DFT results

| Crystal | Case | Method | Remark | Lattice thermal conductivity at 300 K (1e21 defects/cm³) [W/(m K)] |
|---|---|---|---|---|
| 3C-carborundum | Br<sub>C</sub> center, charge +3, no free-carrier scattering | HSE06 (partly with r2SCAN force constants) + T-matrix and Boltzmann transport | the same calculation in r2SCAN missed its lab check on dopants that give free carriers; the defect's scattering is probably a little low; may not be converged in the phonon mesh; rough, as it's largely extrapolated to long waves; from a small supercell, whose images affect the defect strongly | 77.7 |